Compound, Space group, System, Method, Result, expt.
Sc5Ag4Al, P4/mmm, -, HSE06, computed band gap 0.00 eV, -
Fe3B2, P4/mbm, "Ni substituting for Fe (4-fold site), 1 in 24", r2SCAN, density of states within about 0.4 eV of the Fermi level 0.393 states/eV per atom; spin polarisation near the Fermi level -25.61 %; net spin moment of the cell 55.01 μB; largest spin moment on one atom 2.754 μB, -
Nb4WGe3, I4/mcm, "(101) surface, 11.4 Å film", PBEsol, surface energy 2.16 J/m2, -
Sr2SnSb2, P4/mbm, -, r2SCAN, lattice constant a 8.333 Å; lattice constant c 4.727 Å; density 5.438 g/cm³; mean distance to the nearest neighbour 3.203 Å; shortest distance between two atoms 3.057 Å, -
AgIn (100) surface, P21/m, 6.5 Å thick layer, HISS, work function 4.03 eV, -
BeHg2Te3, P3m1, -, r2SCAN, computed gap between filled and empty levels 0.099 eV, -
Rh4BiP3S4, R3, -, PBEsol, hole mass (harmonic mean over directions) 0.471 m_e; median energy of the optical transitions 2.938 eV; energy of mixing from RhBiS and RhPS in the P213 structure 91.88 meV/atom, -
AgGaOS, P21/c, "(001) surface, 5.8 Å film", HISS, electron affinity 3.61 eV, -
Sc3AsTe2 (010) surface, C2/c, 6.0 Å thick layer, PBEsol, computed band gap 0.00 eV, -
ordered Hg0.6Zn0.4S, Cm, -, PET-OMat-S (machine-learned potential), volume 24.0 Å³/atom, -
Hf2ZrN, Cmmm, -, r2SCAN, computed band gap 0.00 eV, -
stannite Cu2ZnGeS4, I-42m, "Zn-site Pb, 1 out of 4", CAM-B3LYP+SOC, computed widest gap near the Fermi level 3.448 eV; computed gap between filled and empty levels 3.448 eV, "undoped Cu2ZnGeS4 (stannite, I-42m): band gap = 2.25 eV (300 K, direct)"